1. TaIrRhIn in I-4m2: MACE-MPA-0 (machine-learned potential) elastic constant C44 102.0 GPa, Poisson's ratio (Hill average) 0.328, longitudinal speed of sound in a polycrystal 4.930 km/s, transverse speed of sound in a polycrystal 2.496 km/s, elastic Debye temperature 328.7 K
2. LiFeF6 in P312: GAM elastic constant C44 8.65 GPa, largest spin moment on one atom 2.609 μB, Poisson's ratio (Hill average) 0.302, longitudinal speed of sound in a polycrystal 3.793 km/s, transverse speed of sound in a polycrystal 2.019 km/s, elastic Debye temperature 294.6 K
3. V$_{2}$SiMoC$_{4}$ in P3m1: PET-OMat-S (machine-learned potential) elastic constant C44 29.69 GPa, Poisson's ratio (Hill average) 0.378, longitudinal speed of sound in a polycrystal 7.472 km/s, transverse speed of sound in a polycrystal 3.311 km/s, elastic Debye temperature 491.2 K
4. NbCoSi in F-43m: BEEF-vdW elastic constant C44 105.9 GPa, Poisson's ratio (Hill average) 0.267, longitudinal speed of sound in a polycrystal 7.010 km/s, transverse speed of sound in a polycrystal 3.952 km/s, elastic Debye temperature 532.2 K
5. GaIn$_{6}$N$_{2}$As$_{5}$ in R3m: PET-OMat-S (machine-learned potential) elastic constant C44 22.99 GPa, Poisson's ratio (Hill average) 0.306, Vickers hardness (empirical estimate) 3.868 GPa, longitudinal speed of sound in a polycrystal 4.048 km/s, transverse speed of sound in a polycrystal 2.141 km/s, elastic Debye temperature 244.8 K
6. Ga2AlAs3 in P-3m1: GFN1-xTB (tight binding) elastic constant C44 34.91 GPa, Poisson's ratio (Hill average) 0.371, longitudinal speed of sound in a polycrystal 4.153 km/s, transverse speed of sound in a polycrystal 1.882 km/s, elastic Debye temperature 238.6 K
7. VRh$_{2}$Ni in P4/mmm: SevenNet-l3i5 (machine-learned potential) elastic constant C44 122.0 GPa, Poisson's ratio (Hill average) 0.318, longitudinal speed of sound in a polycrystal 5.909 km/s, transverse speed of sound in a polycrystal 3.055 km/s, elastic Debye temperature 431.9 K
8. YTiN2 in R-3m: PET-OMat-S (machine-learned potential) elastic constant C44 149.2 GPa, Poisson's ratio (Hill average) 0.222, longitudinal speed of sound in a polycrystal 8.058 km/s, transverse speed of sound in a polycrystal 4.818 km/s, elastic Debye temperature 696.8 K
9. TaZnGaGe in I-4m2: MACE-MPA-0 (machine-learned potential) elastic constant C44 55.46 GPa, Poisson's ratio (Hill average) 0.267, longitudinal speed of sound in a polycrystal 4.543 km/s, transverse speed of sound in a polycrystal 2.563 km/s, elastic Debye temperature 340.7 K
10. SrRuPb$_{2}$O$_{6}$ in R-3: SevenNet-l3i5 (machine-learned potential) elastic constant C44 33.38 GPa, Poisson's ratio (Hill average) 0.335, longitudinal speed of sound in a polycrystal 4.054 km/s, transverse speed of sound in a polycrystal 2.018 km/s, elastic Debye temperature 270.2 K
11. LaZnSi in P63/mmc: PET-OMat-S (machine-learned potential) elastic constant C44 59.54 GPa, Poisson's ratio (Hill average) 0.205, longitudinal speed of sound in a polycrystal 5.071 km/s, transverse speed of sound in a polycrystal 3.090 km/s, elastic Debye temperature 359.4 K
12. ZrPdTe4 in P-3m1: PET-OMat-S (machine-learned potential) elastic constant C44 9.65 GPa, Poisson's ratio (Hill average) 0.298, longitudinal speed of sound in a polycrystal 2.667 km/s, transverse speed of sound in a polycrystal 1.429 km/s, elastic Debye temperature 155.5 K
13. TiNbVW in F-43m: GGA-PBEsol elastic constant C44 43.37 GPa, Drude plasma energy (mean over directions) 7.150 eV, resistivity times mean free path, ρλ (mean over directions) 4.350 10⁻¹⁶ Ω m², Poisson's ratio (Hill average) 0.381, longitudinal speed of sound in a polycrystal 5.118 km/s, transverse speed of sound in a polycrystal 2.245 km/s
14. Li$_{2}$BaSrSb$_{2}$ in P-3m1: SevenNet-l3i5 (machine-learned potential) elastic constant C44 16.65 GPa, Poisson's ratio (Hill average) 0.287, longitudinal speed of sound in a polycrystal 3.538 km/s, transverse speed of sound in a polycrystal 1.934 km/s, elastic Debye temperature 206.6 K
15. Na$_{2}$TeF$_{6}$ in P-31m: SevenNet-l3i5+D3(BJ) (machine-learned potential) elastic constant C44 28.70 GPa, Poisson's ratio (Hill average) 0.315, longitudinal speed of sound in a polycrystal 4.306 km/s, transverse speed of sound in a polycrystal 2.240 km/s, elastic Debye temperature 304.2 K
16. half-Heusler VCoGe: r²SCAN elastic constant C44 104.0 GPa, Poisson's ratio (Hill average) 0.281, longitudinal speed of sound in a polycrystal 6.660 km/s, transverse speed of sound in a polycrystal 3.674 km/s, elastic Debye temperature 510.3 K
17. Sc$_{2}$AsSe in R-3m: MACE-MPA-0 (machine-learned potential) elastic constant C44 63.72 GPa, Poisson's ratio (Hill average) 0.212, longitudinal speed of sound in a polycrystal 5.336 km/s, transverse speed of sound in a polycrystal 3.227 km/s, elastic Debye temperature 387.0 K
18. Nb$_{2}$V$_{3}$Fe in R-3m: SevenNet-l3i5 (machine-learned potential) elastic constant C44 19.71 GPa, Poisson's ratio (Hill average) 0.418, longitudinal speed of sound in a polycrystal 5.455 km/s, transverse speed of sound in a polycrystal 2.050 km/s, elastic Debye temperature 283.4 K
19. Ga$_{2}$SnSiSe$_{2}$ in R3m: r²SCAN+rVV10 elastic constant C44 12.98 GPa, Poisson's ratio (Hill average) 0.255
20. CdHg$_{3}$Zn$_{4}$Te$_{8}$ in P3m1: GGA-PBEsol elastic constant C44 15.40 GPa, Poisson's ratio (Hill average) 0.328, longitudinal speed of sound in a polycrystal 3.196 km/s, transverse speed of sound in a polycrystal 1.617 km/s, elastic Debye temperature 171.7 K
21. Ta$_{2}$Mo$_{3}$C$_{2}$N$_{3}$ in P3m1: SevenNet-l3i5 (machine-learned potential) elastic constant C44 108.6 GPa, Poisson's ratio (Hill average) 0.317, longitudinal speed of sound in a polycrystal 6.349 km/s, transverse speed of sound in a polycrystal 3.290 km/s, elastic Debye temperature 499.0 K
22. BeAg2TiS4 in I-42m: PET-OMAD-S (machine-learned potential) elastic constant C44 19.54 GPa, Poisson's ratio (Hill average) 0.389, longitudinal speed of sound in a polycrystal 4.843 km/s, transverse speed of sound in a polycrystal 2.068 km/s, elastic Debye temperature 258.4 K
23. SrAg$_{2}$S$_{2}$ in I4$_{1}$/amd: PET-OMat-S (machine-learned potential) elastic constant C44 11.90 GPa, Poisson's ratio (Hill average) 0.322, longitudinal speed of sound in a polycrystal 3.444 km/s, transverse speed of sound in a polycrystal 1.764 km/s, elastic Debye temperature 202.6 K
24. Hg$_{4}$SSe$_{2}$Te in I-42m: Stillinger-Weber (force field) elastic constant C44 22.56 GPa, Poisson's ratio (Hill average) 0.342, longitudinal speed of sound in a polycrystal 3.087 km/s, transverse speed of sound in a polycrystal 1.512 km/s, elastic Debye temperature 165.3 K